Computed values

reaction of the OH⁻ anion with SiF3–OSiH3 (model compound for SiO2) that cleaves the Si–O linkage in water, without additional explicit water molecules, etchant 1 mol L⁻¹, associative route by PBE0-D3(BJ)/SMD//B3LYP-D4 (remark: this method missed its lab check; no saddle was found, so a constrained structure stands in for it; with so few waters the separated reactants lie too high, so the etchant seems too reactive) → ΔG‡(TS1) vs. separated reactants (Si–O formation, 25 °C) 20.7 kJ mol⁻¹
the aqueous cleavage of the Si-H bond of Si(OH)-H on an edge of a ten-atom cage cut from silicon and capped with H, as on a (100) face (a cluster model of silicon) by F⁻ with NH4⁺, 3 further explicit waters, etchant at 1 mol/L, its parts already together, associative path by PBE0-D3(BJ)/SMD//B3LYP-D4 (remark: this method missed its lab check; the vibrations don't confirm a saddle) → ΔG‡(TS1) vs. separated reactants (Si–F formation, 25 °C) 49.3 kJ mol⁻¹
Si–O scission in SiF3–OAl(OH)3⁻ by OH⁻ in aqueous solution (cluster model for Al-bearing silicate), 3 additional explicit water molecules, 1 M etchant, associative mechanism by PBE0-D3(BJ)/SMD//B3LYP-D4 (remark: this method missed its lab check; in ωB97M-V/SMD it lies below a neighboring minimum, so is no barrier from that side; continuum solvation is poor at so high a charge; includes the metal's uptake of water; the metal may hold too few waters; forms with a further bridge, which can be much lower, were left out) → ΔG‡(TS1) vs. separated reactants (Si–O formation, 25 °C) 46.2 kJ mol⁻¹, ΔG‡ of TS2 (2 H transfers) measured from the separated reactants at 25 °C 30.5 kJ mol⁻¹, Gibbs free energy of TS5 (H transfer) relative to the separated reactants at 25 °C 21.2 kJ mol⁻¹
Si-C scission of SiF3-CF3 by HF2⁻ in water, modelling a low-k film before or after plasma exposure, 3 additional explicit water molecules, 1 M etchant, associative mechanism by ωB97M-V/SMD//B3LYP-D4 (remark: this method missed its lab check; no saddle was found, so a constrained structure stands in for it) → ΔG‡(TS1) vs. separated reactants (Si–F formation, 25 °C) 28.8 kJ mol⁻¹
aqueous-phase reaction SiH3-SiH3 + NH2O⁻ (Si–Si cleavage, Si cluster model), 3 additional explicit water molecules, 1 M etchant, associative mechanism by r2SCAN-D4/SMD//B3LYP-D4 (remark: this method missed its lab check; no saddle was found, so a constrained structure stands in for it) → ΔG‡(TS1) vs. separated reactants (Si–O formation, 25 °C) 23.3 kJ mol⁻¹
the aqueous cleavage of the Ge-H bond of GeH2(SiH3)-H (a cluster model of SiGe) by NH2O⁻, 3 further explicit waters, etchant at 1 mol/L, associative path by PBE0-D3(BJ)/SMD//B3LYP-D4 (remark: this method missed its lab check; in ωB97M-V/SMD it lies below a neighboring minimum, so is no barrier from that side) → ΔG‡(TS1) vs. separated reactants (Ge–O formation, 25 °C) 80.3 kJ mol⁻¹
SiF3-NHSi(OH)3 + H3PO4 reaction in water (Si–N bond breaking, silicon nitride cluster model), 3 additional explicit water molecules, 1 M etchant, associative mechanism by ωB97M-V/SMD//B3LYP-D4 (remark: this method missed its lab check; the vibrations don't confirm a saddle) → ΔG‡(TS1) vs. separated reactants (Si–O formation, 25 °C) 23.0 kJ mol⁻¹
oxidation of the Ge–Sn bond in the GeSn cluster model GeF3-SnH3 by HO2⁻ in water, with 3 extra water molecules treated explicitly, 1 mol L⁻¹ etchant, oxidation via a multistep mechanism by ωB97M-V/SMD//B3LYP-D4 (remark: this method missed its lab check; no saddle was found, so a constrained structure stands in for it; in ωB97M-V/SMD it lies below a neighboring minimum, so is no barrier from that side) → ΔG‡(TS1) vs. separated reactants (Ge–O formation, 25 °C) 50.8 kJ mol⁻¹
the aqueous cleavage of the Si-Si bond of SiH2(SiH3)-SiH3 (a cluster model of silicon) by F⁻, no further explicit waters, etchant at 1 mol/L, associative path by LC-ωPBE-D3(BJ)/SMD//B3LYP-D4 (remark: this method missed its lab check; no saddle was found, so a constrained structure stands in for it; with so few waters the separated reactants lie too high, so the etchant seems too reactive) → ΔG‡(TS1) vs. separated reactants (Si–F formation, 25 °C) 10.4 kJ mol⁻¹, relative Gibbs energy of TS2 (Si-Si cleavage, 25 °C, separated reactants = 0) 54.3 kJ mol⁻¹
Si-H bond oxidation by CH3CO3H with HF in aqueous solution, SiH2(GeH3)-H cluster model of SiGe, 3 additional explicit water molecules, 1 M preassociated etchant, stepwise oxidation by ωB97M-V/C-PCM//B3LYP-D4 (remark: this method missed its lab check; no saddle was found, so a constrained structure stands in for it; in ωB97M-V/SMD it lies below a neighboring minimum, so is no barrier from that side) → free energy of TS1 (Si–O formation with H transfer) relative to the isolated reactants at 25 °C 103.8 kJ mol⁻¹
aqueous cleavage of the Si-O bond of Si(CH3)(OH)2-OSiH3 (a cluster model of a low-k organosilicate) by water (helped by F⁻), 3 additional explicit water molecules, 1 M etchant, associative mechanism by LC-ωPBE-D3(BJ)/SMD//B3LYP-D4 (remark: this method missed its lab check; no saddle was found, so a constrained structure stands in for it; in ωB97M-V/SMD it lies below a neighboring minimum, so is no barrier from that side) → free energy of TS1 (Si–O formation with H transfer) relative to the isolated reactants at 25 °C 79.3 kJ mol⁻¹
aqueous-phase scission of the silicon–germanium bond in SiH2(GeH3)-GeH3 (a molecular model for SiGe) by HF, cluster-continuum, 1 added explicit waters, etchant at 1 M, addition–elimination via an adduct by ωB97M-V/SMD//B3LYP-D4 (remark: this method missed its lab check; no saddle was found, so a constrained structure stands in for it; in ωB97M-V/SMD it lies below a neighboring minimum, so is no barrier from that side) → free energy of TS1 (Si–F formation with H transfer) relative to the isolated reactants at 25 °C 128.0 kJ mol⁻¹
aqueous-phase scission of the germanium–oxygen bond in Ge(OGeH3)(OH)2-OGeH3 (a molecular model for GeO2) by H3PO4, 3 additional explicit water molecules, 1 M etchant, associative mechanism by ωB97M-V/C-PCM//B3LYP-D4 (remark: this method missed its lab check; in ωB97M-V/SMD it lies below a neighboring minimum, so is no barrier from that side) → free energy of TS1 (Ge–O formation with H transfer) relative to the isolated reactants at 25 °C 12.9 kJ mol⁻¹
GeF3-NH2 + HF2⁻ reaction in water (Ge–N cleavage, cluster model of an oxidized Ge nitride surface), 3 additional explicit water molecules, 1 M etchant, associative mechanism by ωB97M-V/SMD//B3LYP-D4 (remark: this method missed its lab check; no saddle was found, so a constrained structure stands in for it) → ΔG‡(TS1) vs. separated reactants (Ge–O formation, 25 °C) 30.3 kJ mol⁻¹
the aqueous cleavage of the Ge-O bond of Ge(OH)-OGeOH (a cluster model of GeO) by H2O2 (keeping its O-O bond), 3 further explicit waters, etchant at 1 mol/L, associative path by ωB97M-V/SMD//B3LYP-D4 (remark: this method missed its lab check; no saddle was found, so a constrained structure stands in for it) → ΔG‡(TS1) vs. separated reactants (Ge–O formation, 25 °C) 31.2 kJ mol⁻¹, Gibbs energy of the third transition state relative to the separated reactants (Ge-O forms and Ge-O breaks, 25 °C) 30.9 kJ/mol
aqueous cleavage of the Si-C bond of SiF3-C≡CH (a cluster model of a low-k film, as made or after a plasma) by OH⁻, 3 additional explicit water molecules, 1 M etchant, associative mechanism by LC-ωPBE-D3(BJ)/SMD//B3LYP-D4 (remark: this method missed its lab check; no saddle was found, so a constrained structure stands in for it) → free energy of TS1 (Si–O formation with H transfer) relative to the isolated reactants at 25 °C 36.7 kJ mol⁻¹